Task: estimate the r2SCAN on r2SCAN+rVV10 geometries result for a C atom (in C3CoNO4; bonded to O and Co; one of 3 alike) of reacted Co(CO)3(NO) (inserted into a surface Si-Si bond) on Si(100)-(2×1), with one H on each dimer atom (coverage 0.85 per nm²) (remark: other products may be lower).
Answer: C Bader charge (ground state) 0.99 e and initial-state C 1s CLS range over like atoms (max − min) 0.19 eV

Task: estimate the r2SCAN result for the perfect screw dislocation in GaSb (F-43m) (Burgers vector 1/2⟨110⟩, line along ⟨110⟩, core structure: glide set, reconstructed with a double period, dipole array with cores 21 Å apart) (remark: not checked against measurements).
Answer: min. core bond angle 90 degrees, upper limit of the bond-angle range at the core 128 degrees, lower bound of the signed atomic volume change (Voronoi, vs. bulk) at the core -3.5 % and max[(V_Voronoi − V_bulk)/V_bulk] over core atoms 9.7 %

Task: estimate the r2SCAN+rVV10 result for pseudomorphic Co on V(110) (remark: this method missed its lab check on wetting; the slab's magnetism may be an artefact; the reference is hcp Co, though this method puts fcc lower).
Answer: energy per atom to add ML 2, referenced to strain-free bulk metal 0.09 eV and energy per atom to add ML 3, referenced to strain-free bulk metal 0.07 eV

Q: What does DD-PBE0 give for a-InGaZnO (In:Ga:Zn = 1:2:1) with one O atom replaced by Cl (EF = EC, μ = ½E(Cl2) and ½E(O2), site with original d(O–Ga) = 1.85 Å, d(O–Zn) = 1.94 Å, d(O–In) = 2.27 Å) (remark: a learned potential made the glass; not checked against measurements; one site in one model)?
A: The formation energy in charge state +1 is 1.65 eV and the formation energy in charge state -1 is 2.20 eV.

Task: estimate the r2SCAN result for a hydroxyl's O at interstitial H (charge +1) in non-crystalline InGaZnO4 (remark: such values missed their lab check; a learned potential made the glass; some sites aren't minima in HSE06; some sites include a lasting rearrangement of the glass).
Answer: mean abs(C_Q) of ¹⁷O over 61 sites 5.54 MHz, smallest absolute ¹⁷O NQCC (C_Q) of 61 oxygen sites 3.66 MHz, maximum magnitude of the ¹⁷O quadrupolar coupling constant C_Q over 61 sites 7.81 MHz, 1σ variation over 61 sites in the unsigned ¹⁷O NMR quadrupolar coupling C_Q 0.94 MHz, average absolute ¹⁷O quadrupole coupling constant C_Q for the 4 sites where O is bonded to 1 Ga and 1 Zn 6.01 MHz and average absolute ¹⁷O quadrupole coupling constant C_Q for the 7 sites where O is bonded to 1 Ga and 2 Zn 5.46 MHz

Q: What does RPBE//r2SCAN+rVV10 give for the reaction BuCCH → C6H10* (in which its C bonds to the surface's N; BuCCH = 1-hexyne) on clean (100) surface of TiN (surface cell area 1.16 nm²) (remark: not checked against measurements)?
A: The ΔE_rxn (separated reactants → adsorbed products) is 0.40 eV.

Q: What does a collision-limit estimate on CCSD(T)//PBE0-D3(BJ) with Lindemann falloff give for the gas-phase reaction AlHF2 → AlHF + F (remark: not checked against measurements)?
A: The log10(k_max / s⁻¹) at 300 °C in 100 Pa N2, with k_max an upper bound on the rate constant is -46.4.

Q: What does r2SCAN + Landauer transport give for the hcp Ru(0001) / 4 atomic planes of rock-salt TaN(001) / hcp Ru(0001) junction (listed from the bottom up, matched at 15:10:15 surface cells, strained by up to 1.8%, each crystal's close-packed rows turned from the last one's by 4° then 4°) (remark: this method missed its lab check on sharp joins of pure metals; an idealized interface)?
A: The specific resistance is 5.79 fΩ m², the average electron reflection coefficient is 90.7 % and the ballistic Landauer conductance per unit area is 0.1566 ×10¹⁵ S/m².

Q: What does HSE06 give for a complex of a vacancy on the O sublattice and a C substitutional on O (V_O–C_O) in corundum (aluminium oxide) (charge -1, spin 1/2, about C1 symmetry, nucleus: Al with 5 O at 1.86 to 1.97 Å, with the most spin) (remark: the isotropic part lacks core polarization)?
A: The a_iso(²⁷Al) is 330 MHz and the ²⁷Al dipolar hyperfine coupling b (A∥ = a_iso + 2b) is 20.0 MHz.

Q: What does rev-vdW-DF2 give for the O-transfer step from adsorbed N2O to the Ru(0001) surface, N2O* → N2* + O*?
A: The r(N···O) of the scissile bond in the transition structure is 1.43 Å, the ν‡ (magnitude of the imaginary frequency, fixed slab) is 54 cm^-1, the Bader charge on the adsorbate in the transition state (net) is -1.20 e and the ΔE_ZPE‡ for the forward reaction is -0.01 eV.

Task: estimate the rev-vdW-DF2 result for scission of surface-bound CH3NCCH2 into surface-bound CH3N and CH2C on the Al/Ni termination of NiAl(110) (remark: this method missed its lab check).
Answer: barrier height from the adsorbed reactant to the transition state 1.17 eV and transition-state energy relative to the gas-phase reactant -0.76 eV

Q: What does r2SCAN give for the fcc Cu Σ5(210)[001] symmetric tilt grain boundary with substitutional Bi (30-site bicrystal (narrowest width 3.6 Å, GBs 12 Å apart) with one Bi per 0.14 nm² of GB, stretched normal to the GB plane at 0 K with the lateral cell vectors frozen)?
A: The mean lateral stress (at the highest normal stress, tension positive) is 6.9 GPa and the shear stress on the boundary plane (at the highest normal stress) is 0.0 GPa.